DFT results

[r2SCAN+rVV10] Zr(NEtMe)4 adsorbed on bare Ge(100), with buckled dimers (p(2×2)), molecularly adsorbed at 0.39 per nm²: minimum Zr-Ge distance between adsorbate Zr and surface Ge = 2.94 angstrom, minimum N-Ge distance between adsorbate N and surface Ge = 2.00 angstrom, largest Zr-N bond length change, adsorbed minus free molecule = 0.293 angstrom, largest C-N bond length change, adsorbed minus free molecule = 0.042 angstrom, largest C-H bond length change, adsorbed minus free molecule = -0.014 angstrom